Calculated properties

Task: estimate the HSE06 on r²SCAN geometries result for the recoil ejection of Br from the surface of a-HfO₂ with 6.7 OH per nm², modified by swapping OH for Br at 0.8 per nm² (momentum imparted along the outward normal to the topmost atom, Br, held to the surface by 1 Br-Hf bond, 1.19 nm² surface cell at 0 K) (remark: not checked against measurements; a learned potential made the glass).
Answer: vertical dissociation energy for removing a neutral bromine atom at fixed geometry 5.13 eV